CrRu₂Zn (space group P4/mmm, #123), (110) facet, 8.1 Å thick by MVS => density of states within about 0.2 eV of the Fermi level 0.917 states/eV per atom